Simulation summary

Formula & Theory & Remark & Cahill-Watson-Pohl minimum thermal conductivity at T = 300 K [W/m-K] & Cahill–Pohl κ_min(T → ∞) [W/m-K] & P-wave velocity VP [km s⁻¹] & Shear-wave velocity VS [km s⁻¹] \\
\hline
amorphous Sb26Ge5Te69 & r2SCAN+rVV10 & a learned potential made the glass; its conductivities tend to be high & 0.24 & 0.25 & 2.30 & 1.22 \\
amorphous Ge14Te50Se36 & r2SCAN+rVV10 & a learned potential made the glass; the alloy has partly unmixed; its conductivities tend to be high & 0.23 & 0.24 & 2.12 & 1.16 \\
amorphous 40Nb2O5-40HfO2-20La2O3 (mol%) & r2SCAN+rVV10 & a learned potential made the glass & 0.82 & 0.89 & 4.50 & 2.39 \\
amorphous Sb34Ge31Te35 & r2SCAN+rVV10 & a learned potential made the glass; its conductivities tend to be high & 0.31 & 0.31 & 2.64 & 1.48 \\
amorphous As34In6Se60 & r2SCAN+rVV10 & a learned potential made the glass; its conductivities tend to be high & 0.27 & 0.27 & 2.23 & 1.18 \\
amorphous Ge32Sb27Te41 & r2SCAN+rVV10 & a learned potential made the glass; its conductivities tend to be high & 0.29 & 0.30 & 2.53 & 1.40 \\
amorphous Hf32La30Si22Al16 oxide & r2SCAN+rVV10 & a learned potential made the glass & 0.89 & 0.99 & 4.90 & 2.61 \\
amorphous 33.1Ta2O5-49.6ZrO2-17.3Al2O3 (mol%) & r2SCAN+rVV10 & a learned potential made the glass & 0.95 & 1.1 & 5.02 & 2.67 \\
amorphous Ga29Sn28In22Zn21 oxide & r2SCAN+rVV10 & a learned potential made the glass & 0.96 & 1.1 & 5.22 & 2.65 \\
amorphous Si0.59Al0.3Zr0.11O1.044N0.538 & r2SCAN+rVV10 & a learned potential made the glass & 1.3 & 1.7 & 7.63 & 4.30 \\
amorphous 56.2Al2O3-43.8ZrO2 (mol%) & r2SCAN+rVV10 & a learned potential made the glass & 1.3 & 1.6 & 7.14 & 3.84 \\
amorphous 54In2O3-41.3SiO2-4.8Al2O3 (mol%) & r2SCAN+rVV10 & a learned potential made the glass & 0.90 & 1.0 & 4.98 & 2.48 \\